Computed values

Ti at the (11-24)[1-100] symmetric tilt grain boundary in hcp Ru, substituting for Ru 1.8 Å from the boundary plane, one solute atom per 0.65 nm² / r²SCAN (remark: this method missed its lab check) / energy change on moving the solute from a substitutional site in bulk Ru to the segregation site -0.34 eV